formula, symmetry, system, theory, remark, result
silver (Ag), -, substitutional Rh, RPBE, the same calculation in PBEsol missed its lab check, relaxation volume -6.1 Å³; slope of the formation energy with tensile biaxial strain in the (111) plane 32 meV/%; slope of the formation energy with tensile strain under uniaxial stress along [100] 5 meV/%
copper (Cu), -, "B interstitial, in the lowest-energy configuration along its migration path", r2SCAN, the same calculation in PBEsol missed its lab check, relaxation volume 9.9 Å³
L12 scandium trialuminide, -, Ga substitutional on Sc, r2SCAN, not checked against measurements, relaxation volume 1.2 Å³; slope of the formation energy with tensile biaxial strain in the (001) plane -11 meV/%; slope of the formation energy with tensile strain under uniaxial stress along [100] -5 meV/%
nickel disilicide (NiSi2), "Fm-3m, #225", Al substitutional on Ni, RPBE, not checked against measurements, relaxation volume 13.2 Å³; slope of the formation energy with tensile biaxial strain in the (001) plane -66 meV/%; slope of the formation energy with tensile strain under uniaxial stress along [100] -19 meV/%
anatase TiO2, I41/amd, "interstitial N, in the lowest form on its migration path", HSE06, not checked against measurements, "relaxation volume (charge +3, Fermi level at the valence band top) 14.1 Å³; relaxation volume (charge +3, Fermi level at the conduction band bottom) 13.4 Å³"
theta-TaN, P-6m2, "In on Ta's site next to a vacancy of Ta, in the lowest form on its migration path", r2SCAN, a rival form or path lies close; not checked against measurements, relaxation volume 0.3 Å³
silicon (Si), -, "substitutional As next to a single vacancy, energetically preferred configuration in each charge state", HSE06, the spin is unsure, "relaxation volume (charge -1, Fermi level at the valence band top) -22.5 Å³; relaxation volume (charge -1, Fermi level at the conduction band bottom) -19.7 Å³; slope of the formation energy with tensile biaxial strain in the (001) plane (charge -1, Fermi level at the valence band top, minimum over orientations) 82 meV/%; slope of the formation energy with tensile biaxial strain in the (001) plane (charge -1, Fermi level at the valence band top, maximum over orientations) 219 meV/%; slope of the formation energy with tensile strain under uniaxial stress along [110] (charge -1, Fermi level at the valence band top, minimum over orientations) 11 meV/%; slope of the formation energy with tensile strain under uniaxial stress along [110] (charge -1, Fermi level at the valence band top, maximum over orientations) 194 meV/%"
Al3 Ni2, "P-3m1, #164", "Co substitutional on Al, 1a sublattice of Al", r2SCAN, -, relaxation volume (180-site supercell) -1.3 Å³; distance from the defect atom to the nearest Ni atom 2.41 Å; Bader charge of the Co defect atom 0.15 e; local magnetic moment of the Co defect atom along the cell's 1.98 μB
gallium nitride (GaN), -, "Al substitutional on Ga next to the F interstitial, energetically preferred configuration in each charge state", r2SCAN, not checked against measurements, "relaxation volume (charge +1, Fermi level at the valence band top) 9.6 Å³; relaxation volume (charge +1, Fermi level at the conduction band bottom) 15.3 Å³; slope of the formation energy with tensile biaxial strain in the (001) plane (charge +1, Fermi level at the valence band top) -83 meV/%; slope of the formation energy with tensile strain under uniaxial stress along [100] (charge +1, Fermi level at the valence band top, minimum over orientations) -34 meV/%; slope of the formation energy with tensile strain under uniaxial stress along [100] (charge +1, Fermi level at the valence band top, maximum over orientations) -16 meV/%"
rock-salt TiC, Fm-3m, Si on C's site, PBEsol, not checked against measurements, relaxation volume 10.6 Å³; slope of the formation energy with tensile biaxial strain in the (001) plane -274 meV/%; slope of the formation energy with tensile strain under uniaxial stress along [100] -112 meV/%
zinc-blende InP, F-43m, "vacancy of In, in its lowest form at each charge", r2SCAN, -, "relaxation volume (charge -2, Fermi level at the valence band top) -17.7 Å³; relaxation volume (charge -2, Fermi level at the conduction band bottom) -45.1 Å³; slope of the formation energy with tensile biaxial strain in the (001) plane (charge -2, Fermi level at the valence band top) 69 meV/%; slope of the formation energy with tensile strain under uniaxial stress along [110] (charge -2, Fermi level at the valence band top, minimum over orientations) 19 meV/%; slope of the formation energy with tensile strain under uniaxial stress along [110] (charge -2, Fermi level at the valence band top, maximum over orientations) 49 meV/%"
HfO2, Pca21, "Ta on Hf's site, in its lowest form at each charge", r2SCAN, not checked against measurements, "relaxation volume (charge -1, Fermi level at the valence band top) 1.5 Å³; relaxation volume (charge -1, Fermi level at the conduction band bottom) -0.3 Å³"
IGZO (InGaZnO4), "P2/m, #10", "O self-interstitial, chemically ordered cations, lowest-energy relaxed structure in each charge state", DD-r2SCAN, not checked against measurements, relaxation volume (charge 0) 10.0 Å³; slope of the formation energy with tensile biaxial strain in the (001) plane (charge 0) -31 meV/%; slope of the formation energy with tensile strain under uniaxial stress along [100] (charge 0) -38 meV/%
W, Im-3m, "interstitial He, in the lowest form on its migration path", r2SCAN, the same calculation in PBEsol missed its lab check, relaxation volume 5.4 Å³
aluminum (Al), -, substitutional Cd, PBEsol, this method missed its lab check, relaxation volume 6.0 Å³; slope of the formation energy with tensile biaxial strain in the (111) plane -35 meV/%; slope of the formation energy with tensile strain under uniaxial stress along [100] -9 meV/%
α-Al2O3, R-3c, "interstitial N, in its lowest form at each charge", DD-r2SCAN, the same atoms are lower as another defect; a doubtful state; not checked against measurements, "relaxation volume (charge -3, Fermi level at the valence band top) 17.8 Å³; relaxation volume (charge -3, Fermi level at the conduction band bottom) -6.3 Å³; slope of the formation energy with tensile biaxial strain in the (001) plane (charge -3, Fermi level at the valence band top) -802 meV/%; slope of the formation energy with tensile strain under uniaxial stress along [100] (charge -3, Fermi level at the valence band top, minimum over orientations) -310 meV/%; slope of the formation energy with tensile strain under uniaxial stress along [100] (charge -3, Fermi level at the valence band top, maximum over orientations) -252 meV/%"
bixbyite indium oxide, -, "Co substitutional on In, energetically preferred configuration in each charge state", HSE06, not checked against measurements, "relaxation volume (charge -1, Fermi level at the valence band top) -3.3 Å³; relaxation volume (charge -1, Fermi level at the conduction band bottom) -9.2 Å³"
purple plague (AuAl2), "Fm-3m, #225", Cl substitutional on Al, r2SCAN, -, relaxation volume (192-site supercell) 10.4 Å³; distance from the defect atom to the nearest Au atom 2.75 Å; Bader charge of the Cl defect atom -0.56 e
aluminum nitride (AlN), -, "Si interstitial, in the lowest-energy configuration along its migration path", HSE06, a rival form or path lies close; not checked against measurements, relaxation volume (charge 0) 22.1 Å³
4H-SiC, P63mc, "interstitial Cu, in the lowest form on its migration path", r2SCAN, a rival form or path lies close; not checked against measurements, "relaxation volume (charge +1, Fermi level at the valence band top) 10.3 Å³; relaxation volume (charge +1, Fermi level at the conduction band bottom) 10.6 Å³"
tantalum (Ta), "Im-3m, #229", substitutional I, r2SCAN, -, relaxation volume (216-site supercell) 4.2 Å³; distance from the defect atom to the nearest Ta atom 2.94 Å; Bader charge of the I defect atom -0.92 e
monoclinic gallium oxide, -, "missing Ga atom next to the H interstitial, energetically preferred configuration in each charge state", DD-r2SCAN, not checked against measurements, "relaxation volume (charge -2, Fermi level at the valence band top) -0.5 Å³; relaxation volume (charge -2, Fermi level at the conduction band bottom) -14.8 Å³; slope of the formation energy with tensile biaxial strain in the (001) plane (charge -2, Fermi level at the valence band top) 151 meV/%; slope of the formation energy with tensile strain under uniaxial stress along [100] (charge -2, Fermi level at the valence band top) -57 meV/%"
monoclinic ZrO2, P21/c, "interstitial F next to interstitial H, in its lowest form at each charge", HSE06, not checked against measurements, "relaxation volume (charge +1, Fermi level at the valence band top) 1.6 Å³; relaxation volume (charge +1, Fermi level at the conduction band bottom) 1.1 Å³"
beta-Si3N4, P63/m, "Ge on Si's site next to a vacancy of Si, in its lowest form at each charge", r2SCAN, not checked against measurements, "relaxation volume (charge -1, Fermi level at the valence band top) 2.4 Å³; relaxation volume (charge -1, Fermi level at the conduction band bottom) 0.1 Å³"
ruthenium (Ru), -, substitutional Zn, RPBE, the same calculation in PBEsol missed its lab check, relaxation volume 0.7 Å³; slope of the formation energy with tensile biaxial strain in the (001) plane 7 meV/%; slope of the formation energy with tensile strain under uniaxial stress along [100] 3 meV/%
alpha-quartz GeO2, P3121, "vacancy of O, in its lowest form at each charge", DD-r2SCAN, not checked against measurements, "relaxation volume (charge +2, Fermi level at the valence band top) -17.0 Å³; relaxation volume (charge +2, Fermi level at the conduction band bottom) -1.8 Å³; slope of the formation energy with tensile biaxial strain in the (001) plane (charge +2, Fermi level at the valence band top) 99 meV/%; slope of the formation energy with tensile strain under uniaxial stress along [100] (charge +2, Fermi level at the valence band top, minimum over orientations) -56 meV/%; slope of the formation energy with tensile strain under uniaxial stress along [100] (charge +2, Fermi level at the valence band top, maximum over orientations) 103 meV/%"
sinoite (disilicon dinitride oxide), -, "O antisite on the N site next to an O antisite on the N site, energetically preferred configuration in each charge state", r2SCAN, not checked against measurements, "relaxation volume (charge -2, Fermi level at the valence band top) 11.9 Å³; relaxation volume (charge -2, Fermi level at the conduction band bottom) -9.4 Å³; slope of the formation energy with tensile biaxial strain in the (001) plane (charge -2, Fermi level at the valence band top) -111 meV/%; slope of the formation energy with tensile strain under uniaxial stress along [100] (charge -2, Fermi level at the valence band top) -10 meV/%"
rock-salt TiN, Fm-3m, "C on N's site next to a vacancy of N, in the lowest form on its migration path", PBEsol, a rival form or path lies close; not checked against measurements, relaxation volume 0.8 Å³
NiAl, Pm-3m, Ag on Al's site, r2SCAN, -, relaxation volume (216-site supercell) 4.6 Å³; distance from the defect atom to the nearest Ni atom 2.60 Å; Bader charge of the Ag defect atom -0.46 e
α-quartz silica, -, "Cd substitutional on Si, energetically preferred configuration in each charge state", DD-r2SCAN, a doubtful state; depends on the cell's size; not checked against measurements, "relaxation volume (charge 0) -2.4 Å³; slope of the formation energy with tensile biaxial strain in the (001) plane (charge 0) 61 meV/%; slope of the formation energy with tensile strain under uniaxial stress along [100] (charge 0, minimum over orientations) -81 meV/%; slope of the formation energy with tensile strain under uniaxial stress along [100] (charge 0, maximum over orientations) 176 meV/%"
zinc-blende Si0.5Ge0.5, -, "Cd substitutional on Si, ordered alloy, ground-state structure in each charge state", r2SCAN, not checked against measurements, "relaxation volume (charge -1, Fermi level at the valence band top) 11.2 Å³; relaxation volume (charge -1, Fermi level at the conduction band bottom) 14.0 Å³; slope of the formation energy with tensile biaxial strain in the (001) plane (charge -1, Fermi level at the valence band top) -77 meV/%; slope of the formation energy with tensile strain under uniaxial stress along [110] (charge -1, Fermi level at the valence band top, minimum over orientations) -63 meV/%; slope of the formation energy with tensile strain under uniaxial stress along [110] (charge -1, Fermi level at the valence band top, maximum over orientations) -11 meV/%"
titanium trialuminide (TiAl3), "I4/mmm, #139", "interstitial F (F(i)) diffusion, highest saddle point for diffusion in the (001) plane, F coordinated by 3 Al and 1 Ti", r2SCAN, "rough, from a coarse k-mesh", relaxation volume 10.5 Å³